First-principles data

* orthorhombic Si2CN4 (Aea2, orthorhombic), +2% (001) biaxial strain, out-of-plane dimension fixed: PET-OMAD-S (machine-learned potential) strain energy per atom 14.17 meV per atom, mean in-plane stress (negative in compression) 8.332 GPa
* D023 ZrAl3 (I4/mmm, tetragonal), ε_biax = -2% in the (001) plane: EAM (force field) strain energy per atom 2.147 meV per atom, mean in-plane stress (negative in compression) -1.121 GPa
* monoclinic Ti8CN3 (P2/m, monoclinic), +4.5% [010] uniaxial strain: PET-MAD-S 1.6 (machine-learned potential) strain energy per atom 23.95 meV per atom, applied uniaxial stress (σ > 0 for tension) 13.01 GPa
* tetragonal ordered Sn0.75Si0.25 (P-4m2, tetragonal), +0.8% [110] uniaxial strain: PBEsol+D3(BJ) strain energy per atom 0.286 meV per atom, applied uniaxial stress (σ > 0 for tension) 0.400 GPa
* orthorhombic ThReB4 (Cmmm, orthorhombic), ε_biax = -1% in the (001) plane: MACE-MPA-0 (machine-learned potential) strain energy per atom 3.899 meV per atom, mean in-plane stress (negative in compression) -5.706 GPa
* orthorhombic Sb2Se3, -2.25% (100) biaxial strain, out-of-plane dimension fixed: rev-vdW-DF2 strain energy per atom 8.897 meV per atom, mean in-plane stress (negative in compression) -2.383 GPa
* monoclinic In5GaAs6 (Cm, monoclinic), +4.5% shear deformation between [001] and [010]: DFT-PBE strain energy per atom 5.150 meV per atom, shear stress component 1.319 GPa
* monoclinic ordered Mg0.5Zn0.5O (C2/m, monoclinic), +2% [001] uniaxial strain: MACE-MPA-0 (machine-learned potential) strain energy per atom 2.698 meV per atom, applied uniaxial stress (σ > 0 for tension) 4.293 GPa
* orthorhombic Fe3PtNi8 (Pmmm, orthorhombic), +3% (100) biaxial strain, out-of-plane dimension fixed: DFT-PBEsol (remark: doubtful) strain energy per atom 27.74 meV per atom
* LaBiAl2O6 (R32), +1% biaxial strain in the (0001) plane: MACE-MPA-0 (machine-learned potential) strain energy per atom 2.789 meV per atom, mean in-plane stress (negative in compression) 3.927 GPa
* half-Heusler TiPtGe (F-43m), +1% biaxial strain in the (111) plane, other dimensions held: DFT (LDA) (remark: doubtful: it includes the strain energy of another functional's geometry) strain energy per atom 12.02 meV per atom
* rhombohedral InGaNSb (R3m, rhombohedral), ε_biax = +2.4% in the (10-10) plane: SevenNet-l3i5 (machine-learned potential) strain energy per atom 5.340 meV per atom, mean in-plane stress (negative in compression) 1.521 GPa